CCSD(T)//ωB97X-D3(BJ) predicts that the gas-phase ion-pair formation e⁻ + ZrF4(OH2) → ZrF4⁻ + H2O⁺ + e⁻ (remark: not checked against measurements) has a thermodynamic threshold energy at 0 K of 12.70 eV. ωB97M-V//ωB97X-D3(BJ) predicts that the gas-phase dissociative electron attachment e⁻ + Ti(SiH3)(NMe2)3 → Ti(SiH3)(NMe2)2 + NMe2⁻ (remark: not checked against measurements) has a thermodynamic threshold energy at 0 K of 3.00 eV. CCSD(T)//ωB97X-D3(BJ) gives the gas-phase ion-pair formation e⁻ + Hf(vinyl)4 → Hf(vinyl)3⁺ + C2H3⁻ + e⁻ (remark: not checked against measurements) a thermodynamic threshold energy at 0 K of 8.73 eV. PBE0-D3(BJ)//ωB97X-D3(BJ) gives the gas-phase dissociative ionization e⁻ + Ti(GeH3)(NMe2)3 → Ti(NMe2)3 + GeH3⁺ + 2 e⁻ (remark: not checked against measurements) a thermodynamic threshold energy at 0 K of 10.47 eV. r²SCAN-D4//ωB97X-D3(BJ) gives the gas-phase ion-pair formation e⁻ + Si(NMe2)(OMe) → Si(OMe)⁻ + NMe2⁺ (rearranged) + e⁻ (remark: not checked against measurements) a thermodynamic threshold energy at 0 K of 9.08 eV. CCSD(T)//ωB97X-D3(BJ) predicts that the gas-phase EI fragmentation pathway SnCl₄(PH₃) + e⁻ → [SnCl₄]⁺ + PH₃ + 2e⁻ (remark: not checked against measurements) has a thermodynamic threshold energy at 0 K of 11.40 eV. PBE0-D3(BJ)//ωB97X-D3(BJ) predicts that the gas-phase ion-pair formation e⁻ + NiF(iPr-amd) → Ni(iPr-amd)⁺ + F⁻ + e⁻ (iPr-amd: N,N'-diisopropylacetamidinato) (remark: not checked against measurements) has a thermodynamic threshold energy at 0 K of 7.89 eV. B2GP-PLYP-D3(BJ)//ωB97X-D3(BJ) predicts that the gas-phase dissociative ionization e⁻ + TeMe(OSiMe3) → TeMe⁺ + OSiMe3 + 2 e⁻ (remark: not checked against measurements) has a thermodynamic threshold energy at 0 K of 11.13 eV. ωB97M-V//ωB97X-D3(BJ) gives the gas-phase dissociative ionization e⁻ + PH2(NMe2) → PH2 + NMe2⁺ (rearranged) + 2 e⁻ (remark: not checked against measurements) a thermodynamic threshold energy at 0 K of 8.58 eV. ωB97M-V//ωB97X-D3(BJ) gives the dissociative ionization of SiCl₃(hmds) in the gas phase forming the SiCl₃⁺ fragment ion, neutral bis(trimethylsilyl)amido and 2 electrons (hmds: bis(trimethylsilyl)amido) (remark: not checked against measurements) a thermodynamic threshold energy at 0 K of 12.67 eV. CCSD(T)//ωB97X-D3(BJ) predicts that the gas-phase dissociative ionization e⁻ + InMe2(NMe3) → InMe(NMe3) + CH3⁺ + 2 e⁻ (remark: not checked against measurements) has a thermodynamic threshold energy at 0 K of 11.09 eV. ωB97M-V//ωB97X-D3(BJ) predicts that the gas-phase dissociative ionization e⁻ + MnCp(CO)2(N2) → MnCp(CO)(N2) + CO⁺ + 2 e⁻ (remark: the double hybrid and the other functionals disagree; a ground state's spin is unsure) has a thermodynamic threshold energy at 0 K of 15.78 eV.